DFT results

According to rVV10, Ga substituting for Si in SiBi3S6 (space group Cmc21) (1 in 4) (remark: doubtful: it includes the strain energy of another functional's geometry) has a substitution energy of -0.60 eV. At the GGA-PBEsol level, substitutional Ga on the Ge site (next to 2 Ge and 2 Si) in GeSi2 (space group Fmmm) (site fraction 1/12) shows a substitution energy of 0.32 eV. At the r2SCAN meta-GGA level, substitutional Cd on the Ag site in MoPd9Ag2 (space group P4/mmm) (site fraction 1/4) shows a substitution energy of -1.04 eV. At the r²SCAN+D3(BJ)-ATM level, substitutional Br on the Cl site in rhombohedral yttrium oxide chloride (site fraction 1/8) shows a substitution energy of 0.47 eV. At the r²SCAN+SOC level, substitutional Cl on the S site in Y6ZnTe3S2 (space group C2/m) (site fraction 1/6) (remark: doubtful: it includes the strain energy of another functional's geometry) shows a substitution energy of 1.52 eV. At the r2SCAN meta-GGA level, substitutional B on the C site (site 3 of 3) in Hf3Zr2C3N2 (space group Cm) (site fraction 1/9) shows a substitution energy of 1.18 eV. At the r2SCAN meta-GGA level, substitutional Cr on the Ti site in TiRh3 (space group Pm-3m) (site fraction 1/8) shows a substitution energy of 2.49 eV. According to GGA-PBEsol, substitutional Mg on the Ta site in L12 TaRh3 (site fraction 1/8) has a substitution energy of 1.59 eV. According to HSE06 hybrid DFT, Co substituting for Ni in SrNiGe3 (space group I4mm) (1 in 5) has a substitution energy of 0.94 eV. At the HSE06 hybrid DFT level, substitutional Bi on the Te site in K3TaSeTe3 (space group R3m) (site fraction 1/12) shows a substitution energy of 2.46 eV. According to WC, Hf substituting for Ti in Ag2Cu2TiS4 (space group I-42m) (1 in 4) (remark: doubtful: it includes the strain energy of another functional's geometry) has a substitution energy of 0.12 eV. At the GGA-PBEsol level, substitutional Ni on the Sn site in Cu2HgSnTe4 (space group I-42m) (site fraction 1/4) (remark: doubtful) shows a substitution energy of 0.81 eV. At the HSE06 hybrid DFT level, substitutional Pb on the S site (site 1 of 3) in Cu2C3S3 (space group P-1) (site fraction 1/12) (remark: doubtful: it includes the strain energy of another functional's geometry) shows a substitution energy of 1.56 eV. According to HSE06 hybrid DFT, Br substituting for As in CdAs2 (space group I4122) (1 in 16) (remark: doubtful: it includes the strain energy of another functional's geometry) has a substitution energy of 1.33 eV. At the PET-MAD-S 1.6 (machine-learned potential) level, substitutional Y on the Ba site (18-fold site) in Ba3Ga5 (space group P63/mmc) (site fraction 1/12) shows a substitution energy of 1.28 eV. At the PET-OMat-S (machine-learned potential) level, substitutional Cd on the Al site in Cs2LiAlCl6 (space group Fm-3m) (site fraction 1/4) shows a substitution energy of 2.24 eV. At the HSE06 hybrid DFT level, substitutional Ge on the In site (site 2 of 3) in MgLa2Zn3In4 (space group C222) (site fraction 1/12) shows a substitution energy of 0.30 eV. At the HSE06 hybrid DFT level, substitutional Co on the Cu site in NiCu2Al3 (space group P4/mmm) (site fraction 1/8) shows a substitution energy of -0.54 eV. According to HSE06 hybrid DFT, Br substituting for Se (site 3 of 4) in W2RuSe4 (space group P-1) (1 in 16) has a substitution energy of 1.00 eV. At the r2SCAN meta-GGA level, Sr substituting for Y in YCuSe2 (space group P21/c) (1 in 8) shows a substitution energy of 1.08 eV. According to GGA-PBEsol, substitutional Ge on the Ga site (site 3 of 3) in Ga3Al3P4As2 (space group Cm) (site fraction 1/9) has a substitution energy of 1.39 eV. At the MACE-MPA-0 (machine-learned potential) level, Ti substituting for Mo in V3W3Mo (space group P-1) (1 in 4) shows a substitution energy of 0.27 eV. At the optB88-vdW level, substitutional Ga on the Sn site in CuSn2 (space group Fm-3m) (site fraction 1/16) (remark: doubtful: it includes the strain energy of another functional's geometry) shows a substitution energy of -0.15 eV. At the PBEsol+D3(BJ) level, substitutional Si on the Sb site in Al3PAsSb (space group P3m1) (biaxially strained by +2.4% in the ordered crystal's own (0001) plane, 1 out of 4) (remark: doubtful: it includes the strain energy of another functional's geometry) shows a substitution energy of 1.08 eV.